Within r²SCAN+rVV10, CaCl6Pt [No. 15] is found to have an electrons per atom (filled shells, Pt 5d) of 8.0, a band centre from the valence band top (filled shells, Pt 5d) of -3.46 eV, an electrons per atom (filled shells, Cl 3p) of 5.4 and a band centre from the valence band top (filled shells, Cl 3p) of -2.04 eV.
Within r²SCAN+rVV10, CsMnS3U [No. 63] is found to have an electrons per atom (filled shells, Cs 5p) of 6.0, a band centre from the Fermi level (filled shells, Cs 5p) of -9.56 eV, an electrons per atom (filled shells, Mn 3d) of 5.4, a band centre from the Fermi level (filled shells, Mn 3d) of -3.44 eV, an electrons per atom (filled shells, U 6d) of 2.4 and an electrons per atom (filled shells, U 5f) of 3.0.
Within DFT-r2SCAN, Cu4Ge4Zr3 [No. 71] is found to have an electrons per atom (filled shells, Zr 4d) of 3.2, a band centre from the Fermi level (filled shells, Zr 4d) of -2.71 eV, an electrons per atom (filled shells, Cu 3d) of 9.7, a band centre from the Fermi level (filled shells, Cu 3d) of -4.03 eV, an electrons per atom (filled shells, Ge 4s) of 1.4 and a band centre from the Fermi level (filled shells, Ge 4s) of -9.86 eV.
Pd4Pt2Au [C2/m] was studied in DFT-r2SCAN, where its electrons per atom (filled shells, Pd 4d) equals 9.3, its band centre from the Fermi level (filled shells, Pd 4d) equals -2.50 eV, its electrons per atom (filled shells, Pt 5d) equals 8.9, its band centre from the Fermi level (filled shells, Pt 5d) equals -3.02 eV, its electrons per atom (filled shells, Au 5d) equals 9.7 and its band centre from the Fermi level (filled shells, Au 5d) equals -4.10 eV.
Within r²SCAN+rVV10, C9H10N4O2S [P-1] is found to have an electrons per atom (filled shells, C 2p) of 2.5, a band centre from the valence band top (filled shells, C 2p) of -5.45 eV, an electrons per atom (filled shells, H 1s) of 0.6, a band centre from the valence band top (filled shells, H 1s) of -5.67 eV, an electrons per atom (filled shells, O 2p) of 4.6 and a band centre from the valence band top (filled shells, O 2p) of -3.03 eV.
VWAs4 [Cm] was studied in DFT-r2SCAN, where its electrons per atom (filled shells, V 3d) equals 4.0, its band centre from the Fermi level (filled shells, V 3d) equals -2.18 eV, its electrons per atom (filled shells, W 5d) equals 5.1, its band centre from the Fermi level (filled shells, W 5d) equals -3.41 eV, its electrons per atom (filled shells, As 4s) equals 1.6 and its band centre from the Fermi level (filled shells, As 4s) equals -11.65 eV.
Within DFT-r2SCAN, SrPdZn2Ge [Imm2] is found to have an electrons per atom (filled shells, Pd 4d) of 9.5, a band centre from the Fermi level (filled shells, Pd 4d) of -3.10 eV, an electrons per atom (filled shells, Zn 3d) of 10, a band centre from the Fermi level (filled shells, Zn 3d) of -7.45 eV, an electrons per atom (filled shells, Ge 4s) of 1.7 and a band centre from the Fermi level (filled shells, Ge 4s) of -8.65 eV.
Within DFT-r2SCAN, AgGa2Sc [No. 62] is found to have an electrons per atom (filled shells, Ga 4p) of 2.5 and a band centre from the Fermi level (filled shells, Ga 4p) of -3.77 eV.
Within DFT-r2SCAN, Y5Rh2In4 [Pbam] is found to have an electrons per atom (filled shells, Y 4d) of 2.0, a band centre from the Fermi level (filled shells, Y 4d) of -2.03 eV, an electrons per atom (filled shells, Rh 4d) of 8.4, a band centre from the Fermi level (filled shells, Rh 4d) of -2.34 eV, an electrons per atom (filled shells, In 5s) of 1.2 and a band centre from the Fermi level (filled shells, In 5s) of -5.76 eV.
Within DFT-r2SCAN, LaVO2(IO3)4·H2O [P21] is found to have an electrons per atom (filled shells, H 1s) of 0.4, a band centre from the valence band top (filled shells, H 1s) of -6.85 eV, an electrons per atom (filled shells, I 5p) of 2.2, a band centre from the valence band top (filled shells, I 5p) of -4.89 eV, an electrons per atom (filled shells, O 2p) of 4.9 and a band centre from the valence band top (filled shells, O 2p) of -2.15 eV.
Within DFT-r2SCAN, Au2GeMn [No. 51] is found to have an electrons per atom (filled shells, Ge 4p) of 3.0 and a band centre from the Fermi level (filled shells, Ge 4p) of -3.64 eV.
Within DFT-r2SCAN, La3Pt [No. 62] is found to have an electrons per atom (filled shells, La 5d) of 2.2, a band centre from the Fermi level (filled shells, La 5d) of -1.43 eV, an electrons per atom (filled shells, La 4f) of 0.1, a band centre from the Fermi level (filled shells, La 4f) of -1.66 eV, an electrons per atom (filled shells, Pt 5d) of 8.8 and a band centre from the Fermi level (filled shells, Pt 5d) of -3.66 eV.